Calculated properties

crystal & symmetry & system & measured & functional & remark & result \\
\hline
Cd5Se4Te & I-4m2 & - & - & revPBE+D3(BJ) & without LO-TO splitting & highest optical phonon frequency at Γ 199 cm-1 \\
BrCa$_2$ClH$_2$ & P4mm, no. 99 & -3% biaxial strain in the (001) plane, other dimensions held & - & PBE+D2 & - & calculated band gap E$_g$ 3.86 eV \\
bismuth vanadium telluride (BiVTe$_4$) & P-6m2, no. 187 & - & - & PBE+D3(BJ) & - & formation enthalpy -0.07 eV/atom \\
beryllium cadmium oxide (Be$_3$CdO$_4$) & Amm2, no. 38 & - & - & DFT-PBE & - & D$_{calc}$ 4.371 g/cm^3; average nearest-neighbor distance 1.674 angstrom; length of lattice vector a 2.819 angstrom; b-axis length 7.001 angstrom; c-axis lattice parameter 7.832 angstrom; mean distance d$_{avg}$ of the 4 nearest atoms from the Cd site 2.128 angstrom \\
ordered Cd$_{0.6}$Hg$_{0.2}$Zn$_{0.2}$Se & P1, no. 1 & Cm order with 33% unlike pairs & - & DFT-HSE06 & - & calculated band gap E$_g$ 1.20 eV \\
siegenite (CoNi$_2$S$_4$) & - & +2% biaxial strain in the (100) plane, other dimensions held & unstrained CoNi2S4 (spinel, Fd-3m): band gap = 0 eV (metallic, no gap) & DFT (LDA) & - & calculated band gap E$_g$ 0.00 eV \\
MgS & R3m & - & MgS (cubic, Fm-3m): density = 2.68 g/cm³ (theoretical density) & DFT-PBEsol & - & D$_{calc}$ 2.074 g/cm^3; average nearest-neighbor distance 2.446 angstrom; length of lattice vector a 4.007 angstrom; c-axis lattice parameter 48.68 angstrom; minimum Mg–neighbor distance d$_{min}$ 2.444 angstrom \\
MnP-type FeP & Pnma & - & - & r²SCAN+rVV10 & - & calculated band gap E$_g$ 0.00 eV \\
Sc2In2AlN5 & C2/m & - & - & DFT-r2SCAN & - & m$_h$* (harmonic average over directions) 0.722 m₀ \\
magnesium lanthanum tantalum oxide (Mg$_2$LaTaO$_6$) & C2/m, no. 12 & - & - & SevenNet-l3i5+D3(BJ) (machine-learned potential) & - & B$_0$ 125 GPa \\
BrCu$_2$N$_2$Ta & P-6m2, no. 187 & - & - & SevenNet-l3i5 (machine-learned potential) & - & volume per atom 13.3 Å³/atom \\
pyrochlore Lu$_2$O$_7$Ti$_2$ & - & at 2 GPa & - & PET-MAD-S 1.6 (machine-learned potential) & - & volume per atom 11.2 Å³/atom \\
ordered AlAs$_{0.5}$Sb$_{0.5}$ & R3m, no. 160 & - & - & LAK & - & m$_h$* (harmonic average over directions) 0.227 m₀ \\
B$_2$Br$_8$Mg & P-3m1, no. 164 & at 4 GPa & - & DFT (LDA) & - & calculated smallest direct gap 1.502 eV \\
dysprosium lanthanum nickel carbide (DyLaNi$_2$C$_4$) & Amm2, no. 38 & +2.4% biaxial strain in the (001) plane & - & SevenNet-l3i5 (machine-learned potential) & - & strain energy per atom 9.259 meV per atom; mean in-plane stress (negative in compression) 4.638 GPa \\
Mg$_2$CuTi intermetallic & P4/mmm, no. 123 & at 16 GPa & - & DFT-PBE & - & near-Fermi-level density of states (DOS, window half-width ≈ 0.2 eV) 0.885 states/eV per atom; average v$_F$ 3.340 10⁵ m/s \\
AsPSe$_2$Te & - & atomically thin sheet & - & rev-vdW-DF2 & doubtful & CBM depth below vacuum 4.78 eV \\
2H-CuO$_2$Y & P6$_3$/mmc, no. 194 & at 3 GPa & CuO2Y (phase not stated) at ambient pressure: optical gap = 3.5 eV & DFT-HSE06 & - & calculated band gap E$_g$ 4.07 eV \\
calcium titanium tin oxide (Ca$_2$TiSnO$_6$) & P4/mmm, no. 123 & - & - & DFT-PBE & - & volume per atom 12.6 Å³/atom \\
MgSnO3 & Pm-3m & - & - & DFT-PBE & - & B$_0$ 153 GPa \\
ordered Mg$_{0.125}$Cd$_{0.375}$Zn$_{0.5}$O & P3m1, no. 156 & - & - & DFT-PBEsol & - & average electron effective mass 0.09 m₀ \\
cubic O$_3$PbTi & - & started as Pmmm & - & HSE03 & - & calculated band gap E$_g$ 2.47 eV \\
Pt2LiAg3H4 & C2 & - & - & PET-OMat-S (machine-learned potential) & - & volume per atom 11.8 Å³/atom \\
GeO$_4$Zr & Pmmn, no. 59 & - & - & DFT (LDA) & doubtful & m$_h$* (harmonic average over directions) 1.369 m₀ \\